isolated slab of 6 cation layers cleaved from bulk rutile TiO$_{2}$ (P42/mnm) along the (110) plane, 2×1, bare, 1 Ge for Ti per cell (38 Å²), dopants in the cation layer just beneath the outermost one; r²SCAN on r²SCAN+rVV10 geometries (remark: the same calculation in r2SCAN+rVV10 missed its lab check); Ge segregation energy from the middle of the slab, negative values favourable: -0.015 eV per Ge
a free-standing (101) film of 6 cation layers cut from tetragonal (P42/nmc) Hf0.5Zr0.5O2, indexed on a 3.6 × 3.6 × 5.2 Å cell, Hf and Zr in alternate planes, with 2 H2O taken up on each face, doped with 1 Ge for Hf per 45 Å² cell, dopants in the outermost cation layer at the face with the higher vacuum level before doping; PBEsol on r²SCAN+rVV10 geometries (remark: the same calculation in r2SCAN+rVV10 missed its lab check); Ge segregation energy from the middle of the slab, negative values favourable: -0.194 eV per Ge